First-principles data

orthorhombic Hf0.5Zr0.5O2(100) on amorphous SiO2, Hf atom (bonded to 6 O at 2.00 to 2.19 Å; 2.4 Å from the defect's centre; 3.4 Å into the orthorhombic Hf0.5Zr0.5O2 from the interface) at an O vacancy (charge +2; 4.5 Å into the orthorhombic Hf0.5Zr0.5O2 from the interface) in a stack by HSE06 ΔSCF (remark: atoms' shifts narrowly missed their lab check; one small model of the interface; the alloy is an ordered stand-in; the frozen core made Hf's shifts 21% too large in test molecules) => Hf 4f core-level binding-energy shift relative to the mean line inside the defect-free orthorhombic Hf0.5Zr0.5O2 0.19 eV
monoclinic HfO2(001) slab supported on non-crystalline SiO2, Hf atom (bonded to 6 O at 2.00 to 2.14 Å; 2.3 Å from the defect's centre; 4.2 Å into the monoclinic HfO2 from the interface) at an O vacancy (charge +2; 2.5 Å into the monoclinic HfO2 from the interface) in a stack by r2SCAN ΔSCF on HSE06 geometries (remark: atoms' shifts narrowly missed their lab check; one small model of the interface; the frozen core made Hf's shifts 21% too large in test molecules) => Hf 4f core-level shift relative to the mean binding energy inside the defect-free monoclinic HfO2 0.27 eV
amorphous HfO2/amorphous InGaZnO4 heterostructure, Hf atom (bonded to 5 O at 2.05 to 2.12 Å; 2.1 Å from the defect's centre; 1.3 Å into the amorphous HfO2 from the interface) at an O vacancy (charge 0; 1.8 Å into the amorphous HfO2 from the interface) in a stack by HSE06 ΔSCF (remark: atoms' shifts narrowly missed their lab check; one small model of the interface; this charge may be bound only by the small cell; the frozen core made Hf's shifts 21% too large in test molecules) => ΔBE(Hf 4f) vs. the interior mean of defect-free amorphous HfO2 -0.66 eV
monoclinic HfO2 [P21/c], La_Hf-Cu_i associate, charge -2, atom: Hf with 7 O at 2.12 to 2.29 Å and 1 Cu at 2.58 Å, 2.6 Å from the defect by r2SCAN ΔSCF (remark: such values missed their lab check, which had only other elements; the frozen core may make Hf's shifts 10 to 20% too large) => Hf 4f XPS chemical shift relative to the defect-free host -1.28 eV, initial-state component of the hafnium 4f XPS chemical shift, referenced to the defect-free host -0.73 eV, screening contribution to the Hf 4f binding-energy shift with respect to the pristine crystal -0.55 eV
HfO2 on (001)-oriented Si, Hf atom (bonded to 7 O at 2.06 to 2.23 Å; bonded to the added O; 2.3 Å into the amorphous HfO2 from the interface) at a Si dangling bond (backed by three Si) with added O (charge -1; 0.1 Å into the amorphous HfO2 from the interface) in a stack by PBEsol ΔSCF on HSE06 geometries (remark: atoms' shifts narrowly missed their lab check; one small model of the interface; the frozen core made Hf's shifts 21% too large in test molecules) => ΔEB(Hf 4f) relative to the same atom in the defect-free system -0.25 eV, Hf 4f binding-energy shift excluding final-state screening, vs. the same atom with no defect -0.11 eV, screening part of the defect-induced Hf 4f core-level shift (same atom, with vs. without the defect) -0.14 eV
HfO2/SiO2/Si(001), Hf atom (bonded to 7 O at 1.96 to 2.40 Å; 0.3 Å into the amorphous SiO2 from the SiO2/HfO2 interface nearest the channel's lower face) in a stack by PBEsol ΔSCF on HSE06 geometries (remark: atoms' shifts narrowly missed their lab check; one small model of the interface; a final state kept from drawing electrons into an empty level; the frozen core made Hf's shifts 21% too large in test molecules; includes this model's interface dipole) => Hf 4f binding energy shift relative to the average inside the amorphous HfO2 0.06 eV, initial-state shift ΔEB of the Hf 4f level relative to its mean in the interior of the amorphous HfO2 -0.11 eV, final-state contribution to the Hf 4f core-level shift relative to the mean line inside the amorphous HfO2 0.17 eV
amorphous HfO2/monolayer WSe2 stack, Hf atom (bonded to 6 O at 1.99 to 2.21 Å and 1 Cl at 2.64 Å; bonded to the added Cl; 2.3 Å into the amorphous HfO2 from the interface) at an O dangling bond (backed by two Hf) with Cl in place of the O (charge 0; 0.9 Å into the amorphous HfO2 from the interface) in a stack by PBEsol ΔSCF on HSE06+D3(BJ) geometries (remark: atoms' shifts narrowly missed their lab check; one small model of the interface; the frozen core made Hf's shifts 21% too large in test molecules) => ΔEB(Hf 4f) relative to the same atom in the defect-free system -0.15 eV, Hf 4f binding-energy shift excluding final-state screening, vs. the same atom with no defect -0.09 eV, screening part of the defect-induced Hf 4f core-level shift (same atom, with vs. without the defect) -0.06 eV
amorphous HfO2/amorphous In3GaZn2O8 heterostructure, Hf atom (bonded to 5 O at 1.93 to 2.13 Å; 2.1 Å from the defect's centre; 1.5 Å into the amorphous HfO2 from the interface) at an O vacancy (charge 0; 0.5 Å into the amorphous In3GaZn2O8 from the interface) in a stack by r2SCAN ΔSCF on HSE06 geometries (remark: atoms' shifts narrowly missed their lab check; one small model of the interface; the frozen core made Hf's shifts 21% too large in test molecules) => ΔBE(Hf 4f) vs. the interior mean of defect-free amorphous HfO2 -0.22 eV